Calculations on Co2PtRh12 (I4/m) with HSE12s yield a DOS within ~0.4 eV of EF of 0.564 states/eV per atom, a spin polarisation near the Fermi level of -64.94 % and a largest local magnetic moment (spin contribution) of 2.556 μB. With HSE06 hybrid DFT, we obtain for monoclinic ordered CdSnP0.5Sb1.5 (C2, No. 5) a computed band gap of 0.28 eV. Calculations on a (110)-oriented cubic TiTaNbIr surface (F-43m, No. 216) (13.4 Å film) with DFT (PBEsol) yield a work function of 4.48 eV. Calculations on a Te_Se center (site 1 of 6) in monoclinic CdZn5Se6 (Cm, No. 8) (1 in 18) with PET-MAD-S 1.6 (machine-learned potential) yield a substitution energy E_sub of 0.57 eV. With r2SCAN meta-GGA, we obtain for a (11-20)-oriented rhombohedral V3Cr4 surface (R3m, No. 160) (10.1 Å film) a DOS within ~0.2 eV of EF of 0.885 states/eV per atom. With HSE06 hybrid DFT, we obtain for monoclinic ordered Al4P2.5As0.5Bi (Pm, No. 6) a mixing energy relative to Al8P5As3 and Al8P5Bi3 in the Pm structure of 11.42 meV/atom. Calculations on the (010) surface of Nb2IrPdSi2 (Pmc21) (7.3 Å film) with r2SCAN meta-GGA yield a surface energy γ of 2.76 J/m^2. With LDA (VWN), we obtain for a (110)-oriented NaCl-type lithium iodide surface (8.4 Å film) (remark: doubtful: it includes the strain energy of another functional's geometry) a surface energy γ of 0.28 J/m^2. Calculations on HfNb2TiO8 (Cmm2) with HSE06 hybrid DFT (remark: doubtful: it includes the strain energy of another functional's geometry) yield a formation energy from the elements of -2.97 eV atom⁻¹. Calculations on a Sn_V center in monoclinic MgCo2V2O8 (C2/m, No. 12) (1 in 4) with r2SCAN meta-GGA yield a unit-cell parameter a of 9.997 Å, a lattice parameter b of 5.956 Å, a unit-cell edge length c of 5.820 Å, an average distance from the impurity site to the 4 nearest atoms of 1.952 Å and a lattice volume change on a per-atom basis of 2.587 %. With HSE06 hybrid DFT, we obtain for a neutral H vacancy in KBaCoH6 (F-43m) (36-atom cell) a computed maximum gap around the Fermi energy of 2.550 eV, a computed ε(lowest unoccupied) − ε(highest occupied) of 2.550 eV, a total spin moment per cell of 1 μB and a largest local magnetic moment (spin contribution) of 0.814 μB. Calculations on a (10-10)-oriented trigonal Au7In6Sb2 surface (P-3m1, No. 164) (7.9 Å film) with HISS yield a work function of 4.60 eV.